At the GGA-PBEsol level, a (110)-oriented surface of tetragonal NbAu (space group P4/mmm, no. 123) (t$_{film}$ = 12.0 Å) shows a surface energy of 2.1 J/m^2. According to r²SCAN, the (100) surface of Ga4AlN3P2 (space group C2) (7.7 Å film) (remark: doubtful: it includes the strain energy of another functional's geometry) has a surface energy of 1.8 J/m^2. According to r²SCAN, a (101)-oriented surface of tetragonal Ta$_{5}$Mo$_{4}$ (space group I4/mmm, no. 139) (t$_{film}$ = 12.1 Å) has a surface energy of 3.2 J/m^2. At the GGA-PBEsol level, a (11$\bar{2}$0)-oriented surface of rhombohedral Ba$_{2}$PtAl (space group R3m, no. 160) (t$_{film}$ = 8.9 Å) shows a surface energy of 0.5 J/m^2. According to GGA-PBEsol, a (11$\bar{2}$0)-oriented surface of hexagonal Hf$_{2}$ZrNbN$_{4}$ (space group P$\bar{6}$m2, no. 187) (t$_{film}$ = 4.6 Å) has a surface energy of 2.7 J/m^2. According to GGA-PBEsol, a (100)-oriented surface of orthorhombic mercury selenide (HgSe) (space group Pmmn, no. 59) (t$_{film}$ = 10.8 Å) has a surface energy of 0.2 J/m^2. According to HSE06, a (001)-oriented surface of tetragonal NbMo$_{2}$ (space group I4/mmm, no. 139) (t$_{film}$ = 19.1 Å) (remark: doubtful: it includes the strain energy of another functional's geometry) has a surface energy of 4.2 J/m^2. According to HSE06, a (010)-oriented surface of monoclinic ZrTa$_{2}$C$_{3}$ (space group C2/c, no. 15) (t$_{film}$ = 4.8 Å) (remark: doubtful: it includes the strain energy of another functional's geometry) has a surface energy of 3.5 J/m^2.